Calculated properties

Co2Cu7 in P-31m was studied in MACE-MPA-0 (machine-learned potential), where its incompressibility equals 139 GPa.
Within PET-OMat-S (machine-learned potential), V5Pt7 in C2/m is found to have an incompressibility of 225 GPa.
the potassium thallium tantalum selenide KTl2TaSe4 in I-42m, tetragonal (on the lattice of RbTl2TaSe4) was studied in DFT-PBEsol, where its incompressibility equals 17 GPa.
RbMg4PAs2 in P4/mmm was studied in DFT (LDA), where its incompressibility equals 33 GPa.
Within MACE-MPA-0 (machine-learned potential), SbSnPS6 in R3, rhombohedral is found to have an incompressibility of 41 GPa.
the rubidium lithium hafnium fluoride RbLiHfF6 in P312, trigonal (on the lattice of RbLiTiF6) was studied in DFT-PBEsol, where its incompressibility equals 38 GPa.
Within DFT-PBEsol, TiAg2Al in Fm-3m (on the lattice of TiCu2Al) is found to have an incompressibility of 299 GPa.
Within DFT-r2SCAN, intermetallic Y6CuAuAl4 in I4/mmm, tetragonal is found to have an incompressibility of 70 GPa.